First-principles data

According to DD-PBE0 on HSE06 geometries, substitutional Zn on the Al site in wurtzite aluminium nitride (charge +1, spin 1, about Cs symmetry, nucleus: Al with 4 N at 1.87 to 1.90 Å, 1.9 Å from the atom with the most spin, mean of 2 alike) (remark: the isotropic part lacks core polarization) has an isotropic component of the aluminum-27 hyperfine interaction of -12.5 MHz and an axial part b of the aluminum-27 hyperfine interaction (A∥ = A_iso + 2b) of 0.61 MHz. At the HSE06 level, Y on Al's site next to a vacancy of Al in α-Al2O3 (space group R-3c) (charge 0, spin 1/2, about C1 symmetry, nucleus: Al with 6 O at 1.86 to 1.97 Å, part of the defect, 3.64 Å from the atom with the most spin) (remark: a lower, rearranged state exists; the isotropic part lacks core polarization) shows an isotropic component of the aluminum-27 hyperfine interaction of -0.47 MHz and an axial part b of the aluminum-27 hyperfine interaction (A∥ = A_iso + 2b) of 0.39 MHz.